Computed values

## initially bare monoclinic HfO2(-111), after adsorbing 6.9 HCl per nm², reaction HCl(g) → HCl(surface, split or whole), 1.31 nm² cell
r2SCAN+rVV10 results
remark: not checked against measurements; a rebuilt layer, which a real surface needn't reach
mean reaction energy between zero coverage and this coverage: -1.53 eV
mean ΔE<sub>rxn</sub> from 5.3 nm⁻² up to this coverage: -0.88 eV

## CH<sub>3</sub>CH<sub>2</sub>CH<sub>2</sub>CH<sub>2</sub> on Rh(111)
optB88-vdW//rev-vdW-DF2 results
remark: the same calculation in rev-vdW-DF2 missed its lab check
ΔE<sub>form</sub> (ref. CH<sub>4</sub>(g) and H<sub>2</sub>(g)): 1.91 eV

## dried a-SiO<sub>2</sub> slab with a free OH coverage of 1.4 nm⁻² and strained Si exposed at the surface, surface Si atom (bonded to 3 O, and to F of the adsorbate; 1.2 Å below the adsorbate-free surface's top heavy atom) beside reacted HfF4 (split into F2Hf (on O) and 2 × F (on Si)), at a coverage of 0.69/nm²
r2SCAN ΔSCF on r2SCAN+rVV10 geometries results
remark: its lab check passed, but had no case like this; one small patch, and a learned potential made the glass; the surface is metastable, as it has a lower form; other products may be lower
Si 2p3/2 binding energy (referenced to the vacuum level of the adsorbate-free surface, calibrated to one measured line): 108.72 eV
silicon 2p3/2 core-electron binding energy shift (ΔCEBE) from the same level in the substrate: -0.09 eV
initial-state contribution to the substrate-referenced silicon 2p3/2 binding-energy shift: -0.38 eV
screening component of the substrate-referenced silicon 2p3/2 binding-energy shift: 0.29 eV

## Nb on W's site in free-standing monolayer 2H-WS2
DFT-HSE06 results
remark: not checked against measurements
charge-neutral formation energy with respect to bcc niobium and bcc tungsten: -0.55 eV